Computed values

r2SCAN on r2SCAN+rVV10 geometries predicts that a C atom (in a molecule with no bond to the surface; bonded to 2 H, C and Si) of intact adsorbed Si(nPr)(OMe)3 on am-SiO$_2$ with a surface OH concentration of 4.1 per nm² (coverage 0.69 per nm²) (remark: one small patch, and a learned potential made the glass; the surface is metastable, as it has a lower form) has a ground-state Bader charge of C of -0.76 e, a QTAIM charge of C in the presence of the core hole, including the hole's charge of -1.43 e and a ΔN$_{Bader}$ of the adsorbate (core-hole state minus ground state, overestimates charge transfer) of 0.06. r2SCAN on r2SCAN+rVV10 geometries gives a C atom (bonded to O and W, and to Cu of the surface; one of 2 alike) of intact adsorbed W(CO)6 on clean Cu(111) (coverage 1.14 per nm²) (remark: at best metastable, as a reacted form is lower) a ground-state Bader charge of C of 0.68 e, a QTAIM charge of C in the presence of the core hole, including the hole's charge of -0.03 e and a ΔN$_{Bader}$ of the adsorbate (core-hole state minus ground state, overestimates charge transfer) of 1.10. r2SCAN on r2SCAN+rVV10 geometries predicts that a C atom (bonded to H, 2 C and Ru, and to W of the surface; one of 2 alike) of intact adsorbed Ru(EtCp)2 on bare W(110) (coverage 0.88 per nm²) (remark: partly dissociated, with a bond stretched by over 18%) has a ground-state Bader charge of C of -0.31 e, a QTAIM charge of C in the presence of the core hole, including the hole's charge of -1.16 e, a ΔN$_{Bader}$ of the adsorbate (core-hole state minus ground state, overestimates charge transfer) of 0.80 and a range of initial-state C 1s core-level shifts among like atoms (max − min) of 0.26 eV. DFT-r2SCAN gives the F$_{\mathrm{C}}$-C$_{\mathrm{Si}}$ complex in 4H-SiC (4H polytype, charge +3, on the Si site with 4 C at 1.88 to 1.89 Å and the C site with 4 Si at 1.88 to 1.90 Å, atom: C with 3 C at 1.52 to 1.53 Å, part of the defect) a ground-state Bader charge of C of 0.01 e. r2SCAN on r2SCAN+rVV10 geometries gives a C atom (in C6H18HfN3; bonded to 3 H and N; one of 6 alike) of reacted Hf(NMe2)4 (split into C6H18HfN3 (on Hf and O) and C2H7N (with H from the slab, with no bond to the surface)) on HfO$_2$($\bar{1}$11) (monoclinic, hydroxylated, 2.3 terminal OH nm⁻² + 2.3 bridging OH nm⁻²) (coverage 0.76 per nm²) (remark: other products may be lower) a ground-state Bader charge of C of 0.37 e, a QTAIM charge of C in the presence of the core hole, including the hole's charge of -0.74 e, a ΔN$_{Bader}$ of the adsorbate (core-hole state minus ground state, overestimates charge transfer) of 0.19 and a range of initial-state C 1s core-level shifts among like atoms (max − min) of 0.35 eV. r2SCAN on r2SCAN+rVV10 geometries predicts that a C atom (in C2H6N; bonded to 3 H and N; one of 2 alike) of the adsorbed product of the step HfCp(NMe2)3 → Hf(C5H5)(NMe2)2* + NMe2* on bare Si(100), with buckled dimers (p(2×2)) (coverage 0.85 per nm²) (remark: the product may have lower forms) has a ground-state Bader charge of C of 0.45 e, a QTAIM charge of C in the presence of the core hole, including the hole's charge of -0.76 e and a ΔN$_{Bader}$ of the adsorbate (core-hole state minus ground state, overestimates charge transfer) of 0.18. r2SCAN on r2SCAN+rVV10 geometries predicts that a C atom (in C2H7OSi; bonded to 3 H and Si; one of 2 alike) of reacted SiMe3(OH) (split into C2H7OSi (on Al and O) and CH3 (on Al)) on bare α-Al2O3(0001) (coverage 0.73 per nm²) (remark: other products may be lower) has a ground-state Bader charge of C of -0.78 e, a QTAIM charge of C in the presence of the core hole, including the hole's charge of -1.43 e, a ΔN$_{Bader}$ of the adsorbate (core-hole state minus ground state, overestimates charge transfer) of 0.10 and a range of initial-state C 1s core-level shifts among like atoms (max − min) of 0.11 eV. r2SCAN on r2SCAN+rVV10 geometries gives a C atom (bonded to 3 H and C) of intact adsorbed SiMe3(OEt) on clean Ru(0001) (coverage 0.99 per nm²) (remark: at best metastable, as a reacted form is lower) a ground-state Bader charge of C of -0.01 e, a QTAIM charge of C in the presence of the core hole, including the hole's charge of -1.13 e and a ΔN$_{Bader}$ of the adsorbate (core-hole state minus ground state, overestimates charge transfer) of 0.37. r2SCAN on r2SCAN+rVV10 geometries predicts that a C atom (in C10H24MoN3; bonded to N and 3 C; one of 2 alike) of reacted Mo(NtBu)2(NMe2)2 (split into C10H24MoN3 (on Mo) and C2H6N (on Mo)) on bare Mo(110) (coverage 0.65 per nm²) (remark: other products may be lower) has a ground-state Bader charge of C of 0.37 e, a QTAIM charge of C in the presence of the core hole, including the hole's charge of -0.70 e and a ΔN$_{Bader}$ of the adsorbate (core-hole state minus ground state, overestimates charge transfer) of 0.67. DFT-r2SCAN predicts that the Ge$_{\mathrm{Zr}}$-C$_{\mathrm{O}}$ complex in m-ZrO$_2$ (charge +2, on the O site with 3 Zr at 2.05 to 2.16 Å, atom: C with 2 O at 1.28 to 1.29 Å and 1 Ge at 1.94 Å, part of the defect) has a ground-state Bader charge of C of 1.31 e.